Calculated properties

r²SCAN+rVV10 predicts that a free-standing (111) film of 4 cation layers cut from brookite (Pbca) TiO2 (indexed on a 9.2 × 5.4 × 5.1 Å cell, with 7 H2O taken up on each face per 74 Å² cell) (remark: not checked against measurements) has a cation interlayer distance d_1,2, counted from the surface and averaged over the two sides of the slab of 3.470 Å and a cation interlayer distance d_2,3, counted from the surface and averaged over the two sides of the slab of 3.450 Å.

r²SCAN+rVV10 gives an unsupported orthorhombic SnO$_2$(100) film (α-PbO$_2$ type, Pbcn, 2 cation layers) (indexed on a 4.7 × 5.7 × 5.2 Å cell, bare) (remark: not checked against measurements) a cation interlayer distance d_1,2, counted from the surface and averaged over the two sides of the slab of 2.266 Å.

r²SCAN+rVV10 predicts that a slab model of the monoclinic HfO$_2$ (100) surface (P21/c, free-standing, 6 cation layers) (with 1 × (3 O replaced by 2 N) on each face per 27 Å² cell) (remark: not checked against measurements) has a cation interlayer distance d_1,2, counted from the surface and averaged over the two sides of the slab of 2.048 Å, a cation interlayer distance d_2,3, counted from the surface and averaged over the two sides of the slab of 2.788 Å and a cation interlayer distance d_3,4, counted from the surface and averaged over the two sides of the slab of 2.234 Å.

r²SCAN+rVV10 gives a slab model of the antipolar orthorhombic Pbca ZrO$_2$ (210) surface (free-standing, 8 cation layers) (indexed on a 10.1 × 5.3 × 5.1 Å cell, with 3 H2O taken up on each face per 74 Å² cell) (remark: not checked against measurements) a cation interlayer distance d_1,2, counted from the surface and averaged over the two sides of the slab of 1.530 Å, a cation interlayer distance d_2,3, counted from the surface and averaged over the two sides of the slab of 2.090 Å, a cation interlayer distance d_3,4, counted from the surface and averaged over the two sides of the slab of 1.562 Å and a cation interlayer distance d_4,5, counted from the surface and averaged over the two sides of the slab of 2.077 Å.

r²SCAN+rVV10 gives a free-standing (111) slab of nonpolar orthorhombic (Pbcn) Hf$_{0.5}$Zr$_{0.5}$O$_2$ with 8 cation layers (indexed on a 4.9 × 5.7 × 5.2 Å cell, Hf and Zr in alternate planes, bare) (remark: not checked against measurements; it may have no barrier to the lower form; only metastable) an interlayer spacing between cation layers 1 and 2 (numbered from the surface with the higher vacuum level) of 3.034 Å, an interlayer spacing between cation layers 2 and 3 (numbered from the surface with the higher vacuum level) of 3.047 Å, an interlayer spacing between cation layers 3 and 4 (numbered from the surface with the higher vacuum level) of 3.038 Å, an interlayer spacing between cation layers 4 and 5 (numbered from the surface with the higher vacuum level) of 3.039 Å, an interlayer spacing between cation layers 5 and 6 (numbered from the surface with the higher vacuum level) of 3.040 Å and an interlayer spacing between cation layers 6 and 7 (numbered from the surface with the higher vacuum level) of 3.039 Å.

r²SCAN+rVV10 gives a freestanding (001)-oriented film of θ-phase Al$_2$O$_3$ (C2/m, 4 cation layers thick) (indexed on a 11.8 × 2.9 × 5.6 Å cell, bare) (remark: not checked against measurements; it may have no barrier to the lower form; only metastable) an interlayer spacing between cation layers 1 and 2 (numbered from the surface with the higher vacuum level) of 2.640 Å, an interlayer spacing between cation layers 2 and 3 (numbered from the surface with the higher vacuum level) of 2.890 Å and an interlayer spacing between cation layers 3 and 4 (numbered from the surface with the higher vacuum level) of 2.712 Å.